DFT results

[HISS] Cd5SSeTe3 (space group Cm), (010) surface, 6.7 Å film: VBM depth below vacuum = 6.2 eV
[PBEsol] SnGe6Se3Te4 (space group Cm): calculated electronic gap between occupied and empty levels = 0.187 eV
[MACE-MPA-0 (machine-learned potential)] In2Sc6O (space group Fm-3m): V/N = 20 Å³ per atom
[r2SCAN] Ir2Nb (space group I4_1/amd): V/N = 15 Å³ per atom
[PBEsol] Ru2MnSb (space group Fm-3m), Sc substituting for Mn, 1 in 8: substitution energy E_sub = -2.2 eV
[r²SCAN+D3(BJ)-ATM] Sc3Zn4Al2 (space group C2/m): formation energy = -0.5 eV per atom
[HSE06+D3(BJ)] Bi2Sb4Se4Te5 (space group P1), neutral Se-on-Sb antisite defect (site 2 of 4), 30-atom cell: calculated max. energy gap near E_F = 0.525 eV, calculated electronic gap between occupied and empty levels = 0.000 eV
[r2SCAN] InAl2AsSb2 (space group Imm2), (010) surface, 12.9 Å film: VBM depth below vacuum = 5.1 eV
[PET-OMat-S+D3(BJ) (machine-learned potential)] TiSn3S6Se2 (space group R-3m), neutral Se-on-Sn antisite, 24-atom cell, from the pure elements: formation energy E_f = 1.8 eV
[PBEsol] SnGa2CdO6 (space group C2/c): conduction-band effective mass = 0.25 m_0
[r²SCAN+D3(BJ)] V2Pt2S3Se5 (space group Cm), Te substituting for S (site 2 of 3), 1 in 6: total magnetization of the cell = 4.001 μ_B, largest local magnetic moment (spin contribution) = 1.360 μ_B
[SevenNet-l3i5+D3(BJ) (machine-learned potential)] Al3Sc4YN8 (space group R3m): formation energy = -1.7 eV per atom
[optB88-vdW] ZrY2CaO6 (space group R3), Ba substituting for Y (site 2 of 2), 1 in 8 (remark: doubtful: it includes the strain energy of another functional's geometry): substitution energy E_sub = 4.5 eV
[PET-OMAD-S (machine-learned potential)] Pt2SnBi (space group Pmmn), (100) surface, 8.4 Å film: E_surf = 1.0 J m-2
[SevenNet-l3i5 (machine-learned potential)] SrScCuTe3 (space group Cmcm): V/N = 28 Å³ per atom
[PBEsol] HgCaSrAs2 (space group Cmc2_1): frequency of the lowest Γ-point optical mode (negative values denote imaginary frequencies) = 46.82 cm^-1
[r2SCAN] MgZrN2 (space group I41/amd), (110) surface, 7.9 Å film: calculated electronic band gap = 1.0 eV
[HSE06] Ga6Cu6Y (space group C2/m), neutral vacancy on the Ga sublattice (site 2 of 3), 26-atom cell, from the pure elements (remark: doubtful: it includes the strain energy of another functional's geometry): formation energy E_f = 1.6 eV
[HISS] ScIn3GaN5 (space group R3m), (11-20) surface, 5.2 Å film: VBM depth below vacuum = 5.6 eV
[PBEsol+SOC] (100)-oriented CoRh4 surface (space group C2/m), 11.4 Å film: total magnetic moment per atom = 0.4 μ_B/atom
[HSE03] B20 NiSi (space group P2_13), Ge substituting for Si, 1 in 16: DOS near E_F (about ±0.4 eV) = 0.272 states/eV per atom
[HSE06] (10-10)-oriented Cu3Ir surface (space group P6_3/mmc), 9.0 Å film (remark: doubtful: it includes the strain energy of another functional's geometry): E_surf = 1.1 J m-2
[PET-OMat-S (machine-learned potential)] GaRh2Hf (space group I4/mmm), neutral vacancy on the Ga sublattice, 32-atom cell, from the pure elements: formation energy E_f = 2.5 eV
[PBEsol] InSbSe, Pb substituting for Sb (site 2 of 2) in a sheet, 1 in 12 (remark: doubtful): VBM depth below vacuum = 4.9 eV
[PBEsol] Cu2SrO4 (space group I4_1/a), Pt substituting for Cu, 1 in 8: total magnetization of the cell = 1 μ_B, largest local magnetic moment (spin contribution) = 0.362 μ_B
[vdW-DF-cx] Li2O (space group Pnma), As substituting for O, 1 in 16: total magnetization of the cell = 1 μ_B, largest local magnetic moment (spin contribution) = 0.508 μ_B
[LDA] (100)-oriented Cs2GeF2Cl4 surface (space group I4/mmm), 14.0 Å film: VBM depth below vacuum = 6.8 eV
[HSE06] TaNbMo2 (space group Cmm2), (010) surface, 11.4 Å film: work function Φ = 4.7 eV
[HSEsol] (10-10)-oriented Al3Cu2NiY3 surface (space group P-62m), 6.0 Å film (remark: doubtful: it includes the strain energy of another functional's geometry): E_surf = 1.5 J m-2
[PBEsol] monoclinic Eu2O3, Zr substituting for Eu (site 3 of 3), 1 in 12: lattice parameter a = 14.06 Å, b = 3.552 Å, unit-cell edge length c = 8.712 Å, average distance from the dopant site to its 6 nearest neighbors = 2.149 Å, change in average atomic volume = -0.660 %
[HSE06+D3(BJ)] ordered GaTe0.375Se0.625 (space group Pm), Br substituting for Te (site 1 of 3), 1 in 6 (remark: doubtful): calculated max. energy gap near E_F = 0.481 eV
[PBEsol] Al8W3, slab cut parallel to the (100) plane, about 13 Å thick ({320} on the underlying tetragonal axes), with Ti for the outermost Al: DOS near E_F (about ±0.2 eV) = 0.423 states/eV per atom